{"formula": "GaP (gallium phosphide)", "case": "H(i)-N(P) associate, charge 0, spin 1/2, about C3v symmetry, nucleus: P with 4 Ga at 2.36 Å, 9.97 Å from the atom with the most spin, mean of 3 alike", "xc": "DD-PBE0 on HSE06 geometries", "remark": "the isotropic part lacks core polarization", "isotropic ³¹P hyperfine coupling constant [MHz]": 6.51, "axial hyperfine parameter b of phosphorus-31 (with A∥ = a + 2b) [MHz]": 0.17}